First-principles data

film of C49 HfGe2(010) on cubic CdF2(111), fit 3 / r2SCAN+rVV10 with HSE06 band edges (remark: this method failed a lab check: a barrier's change between two metals on one substrate) / electron barrier height 0.135 eV / hole barrier height 5.09 eV
hexagonal BN(0001) on rhombohedral Bi2Te2S(0001) / r2SCAN+rVV10 with HSE06 band edges / ΔEv (BN relative to Bi2Te2S) -1.27 eV / ΔEc (BN relative to Bi2Te2S) 4.02 eV
In2Se3-oct/MoO3 van der Waals heterostructure / HSE06 with r2SCAN's spin-orbit shift (remark: unreliable, as it has next to no gap) / computed Eg(MoO3) 3.04 eV / computed Eg(In2Se3-oct) 1.50 eV
Fm-3m CaSe(100) on Fm-3m BaSe(100) / r2SCAN+rVV10 / W_sep 0.373 J/m^2 / closest atomic contact across the interface 3.32 Å / interfacial dipole shift 0.207 eV
Al/Ge(100) interface / r2SCAN with HSE06 band edges / electron barrier height 0.609 eV / hole barrier height 0.0437 eV; vs expt.: Al on Ge: Schottky barrier for electrons 0.48 eV (single crystal, cleaved surface), Schottky barrier for holes 0.18 eV (interface Fermi level relative to valence band maximum)
body-centered cubic Mo(110)/rhombohedral LaAlO3(10-14) / r2SCAN+rVV10 / closest atomic contact across the interface 2.14 Å / interfacial dipole shift 1.25 eV
F-43m ZnS(111)B on P63/m Si3N4(0001), fit 2 / r2SCAN+rVV10 with HSE06 band edges / ΔEv (ZnS relative to Si3N4) 0.468 eV / ΔEc (ZnS relative to Si3N4) -1.92 eV
Ge2Si2O7 [C2/c] / HSE06 / computed band gap 5.50 eV
P42/mnm SnO2(100) on R-3m CuInO2(01-12), fit 2 / r2SCAN+rVV10 / W_sep 0.972 J/m^2 / closest atomic contact across the interface 2.11 Å / interfacial dipole shift 1.55 eV
cubic KZnF3(110)/orthorhombic LaGaO3(001), fit 2 / r2SCAN+rVV10 / W_sep 2.14 J/m^2 / closest atomic contact across the interface 1.94 Å / interfacial dipole shift 0.346 eV
ZnPS3/BiOI van der Waals heterostructure / r2SCAN+rVV10 / areal binding energy 12.3 meV Å⁻² / interlayer separation 3.62 Å / dipole-induced potential step at the interface -0.0225 eV
hexagonal PtSb(10-10)/trigonal MgO2H2(0001) / r2SCAN+rVV10 / closest atomic contact across the interface 2.72 Å / interfacial dipole shift 0.706 eV